DFT results

Crystal	Space group	System	Theory	Remark	Formation energy [eV]
rhombohedral Mg2 O6 Sb1 Sc1	R3	neutral O vacancy (V_O) (site 2 of 2), 40-atom simulation cell, with respect to the elemental phases	r2SCAN+rVV10	-	5.36
Mg2Sc2Cu	I4/mmm	neutral Mg interstitial, 25-atom cell, from the pure elements	HSE06	doubtful: it includes the strain energy of another functional's geometry	2.32
tetragonal Ni1 Pt3 Si4 Zr2	P4̄m2	neutral Ni vacancy (V_Ni), 40-atom simulation cell, with respect to the elemental phases	WC	doubtful: it includes the strain energy of another functional's geometry	1.71
tetragonal Mo5 Ta1 W1	I4mm	neutral Ta on the Mo site (Ta_Mo) (site 5 of 5), 35-atom simulation cell, with respect to the elemental phases	SevenNet-l3i5 (machine-learned potential)	-	-0.17
tetragonal Co2 Ni1 W1	I4̄m2	neutral Ni on the Co site (Ni_Co) (site 2 of 2), 36-atom simulation cell, with respect to the elemental phases	PET-OMat-S (machine-learned potential)	-	-0.17
tetragonal ordered Ge₀.₆₂₅Si₀.₃₇₅	P4̄m2	neutral Si vacancy (V_Si) (next to 2 Ge and 2 Si), 32-atom simulation cell, Ge-rich chemical potentials	LDA	doubtful: it includes the strain energy of another functional's geometry	2.87
SrLaIn	P63/mmc	neutral In-on-Sr antisite, 36-atom cell, from the pure elements	N12	doubtful: it includes the strain energy of another functional's geometry	-0.18
tetragonal Cd1 Se3 Zn2	I4̄m2	neutral Zn vacancy (V_Zn), 30-atom simulation cell, with respect to the elemental phases	r2SCAN	-	3.80
CaH2F4	Fddd	neutral F vacancy, 28-atom cell, from the pure elements	LDA	doubtful: it includes the strain energy of another functional's geometry	6.89
Ba2ScBiO6	R-3	neutral O vacancy, 30-atom cell, from the pure elements	MACE-MPA-0+D3(BJ) (machine-learned potential)	-	2.31
tetragonal Ba1 La2 Mg3	P4/mmm	neutral O at an interstitial site (Oᵢ), 24-atom simulation cell, with respect to the elemental phases	HSE06	doubtful: it includes the strain energy of another functional's geometry	-4.87
hexagonal Ga3 Nb3 Sb3 Ti7	P6̄2m	neutral Ga on the Sb site (Ga_Sb), 32-atom simulation cell, with respect to the elemental phases	PET-MAD-S 1.6 (machine-learned potential)	-	0.05
trigonal Al3 Ga2 In1 P6	P3m1	neutral Al vacancy (V_Al) (site 3 of 3), 48-atom simulation cell, with respect to the elemental phases	PBEsol+D3(BJ)	doubtful: it includes the strain energy of another functional's geometry	4.78
cubic Ir1 Mo1 Ti1 Zr1	F4̄3m	neutral H at an interstitial site (Hᵢ), 32-atom simulation cell, with respect to the elemental phases	HSE06	doubtful: it includes the strain energy of another functional's geometry	-0.31
MgHf2Rh4Zn	R-3m	neutral Rh vacancy (next to 4 Hf, 1 Mg and 3 Zn), 32-atom cell, from the pure elements	MACE-MPA-0 (machine-learned potential)	-	2.10
trigonal C1 N1 Si2 Ti4	P3̄m1	neutral N on the C site (N_C), 32-atom simulation cell, with respect to the elemental phases	HSE06	doubtful: it includes the strain energy of another functional's geometry	-1.66
monoclinic Cu8 Pt2 Rh1	C2/m	neutral Rh on the Cu site (Rh_Cu) (site 4 of 4), 33-atom simulation cell, with respect to the elemental phases	PBEsol	-	0.36
tetragonal Al6 Cu2 Ir1 Ru3	P4/mmm	neutral O at an interstitial site (Oᵢ), 48-atom simulation cell, with respect to the elemental phases	BEEF-vdW	doubtful: it includes the strain energy of another functional's geometry	-1.77
WVS3Se	Imm2	neutral W vacancy, 24-atom cell, from the pure elements	LDA	doubtful: it includes the strain energy of another functional's geometry	6.18
monoclinic Au5 Sb2 Sn2	C2/m	neutral Sn on the Sb site (Sn_Sb), 27-atom simulation cell, with respect to the elemental phases	PBEsol	-	-0.38
Sn2Ge6SeTe7	P1	neutral Sn interstitial, 32-atom cell, from the pure elements	vdW-DF	doubtful: it includes the strain energy of another functional's geometry	3.74
hexagonal Bi1 F1 S1	P6₃mc	neutral S self-interstitial (Sᵢ), 24-atom simulation cell, with respect to the elemental phases	SCAN+rVV10	doubtful: it includes the strain energy of another functional's geometry	0.64
tetragonal Cu4 La4 O4 S1 Se3	P4mm	neutral Se vacancy (V_Se) (site 2 of 2), 32-atom simulation cell, with respect to the elemental phases	LDA	doubtful: it includes the strain energy of another functional's geometry	3.10
cubic caesium hexachloroosmate (Cs₂OsCl₆)	Fm3̄m	neutral Cl vacancy (V_Cl), 36-atom simulation cell, with respect to the elemental phases	r2SCAN	doubtful: the cells may differ in a second way, such as a distortion that only some of them made, so their differences needn't come from the stated change	2.27